Calculated properties

At the PET-MAD-S 1.6+D3(BJ) (machine-learned potential) level, Hf1 S4 Ti1 (No. 82) shows a second-order elastic constant C44 of 12.75 GPa, a Hill-averaged Poisson ratio of 0.276, a longitudinal sound speed in the polycrystalline material of 2.679 km/s, an aggregate shear-wave velocity V_S of 1.490 km/s and a Debye temperature Θ_D from the average sound velocity of 166.3 K. According to PET-OMat-S (machine-learned potential), As1 C2 Hf4 Pb1 (No. 187) has a second-order elastic constant C44 of 97.06 GPa, a Hill-averaged Poisson ratio of 0.252, a longitudinal sound speed in the polycrystalline material of 4.544 km/s, an aggregate shear-wave velocity V_S of 2.616 km/s and a Debye temperature Θ_D from the average sound velocity of 336.0 K. At the MACE-MPA-0 (machine-learned potential) level, Cd3Zn4S5Se2 (R3m) shows a second-order elastic constant C44 of 14.29 GPa, a Hill-averaged Poisson ratio of 0.339, a longitudinal sound speed in the polycrystalline material of 4.130 km/s, an aggregate shear-wave velocity V_S of 2.040 km/s and a Debye temperature Θ_D from the average sound velocity of 237.5 K. At the MACE-MPA-0 (machine-learned potential) level, Cu1 In1 Sn1 Te4 (No. 82) shows a second-order elastic constant C44 of 17.74 GPa, a Hill-averaged Poisson ratio of 0.279, a longitudinal sound speed in the polycrystalline material of 2.761 km/s, an aggregate shear-wave velocity V_S of 1.529 km/s and a Debye temperature Θ_D from the average sound velocity of 156.7 K. At the SevenNet-0 (machine-learned potential) level, Be1 Ca1 H1 Sb1 (No. 156) shows a second-order elastic constant C44 of 20.67 GPa, a Hill-averaged Poisson ratio of 0.342, a longitudinal sound speed in the polycrystalline material of 4.190 km/s, an aggregate shear-wave velocity V_S of 2.055 km/s and a Debye temperature Θ_D from the average sound velocity of 264.8 K. According to GGA-PBEsol, Hg1 K1 Sb1 Sr1 (No. 215) has a second-order elastic constant C44 of 18.59 GPa, a Hill-averaged Poisson ratio of 0.210, a longitudinal sound speed in the polycrystalline material of 2.877 km/s, an aggregate shear-wave velocity V_S of 1.744 km/s and a Debye temperature Θ_D from the average sound velocity of 179.8 K. At the PET-MAD-S 1.6 (machine-learned potential) level, Ta1 V4 W5 (No. 123) shows a second-order elastic constant C44 of 67.64 GPa, a Hill-averaged Poisson ratio of 0.339, a longitudinal sound speed in the polycrystalline material of 4.622 km/s, an aggregate shear-wave velocity V_S of 2.281 km/s and a Debye temperature Θ_D from the average sound velocity of 308.7 K. At the MACE-MPA-0 (machine-learned potential) level, Hf6GaAl (P-6m2) shows a second-order elastic constant C44 of 52.38 GPa, a Hill-averaged Poisson ratio of 0.337, a longitudinal sound speed in the polycrystalline material of 3.755 km/s, an aggregate shear-wave velocity V_S of 1.864 km/s and a Debye temperature Θ_D from the average sound velocity of 228.5 K.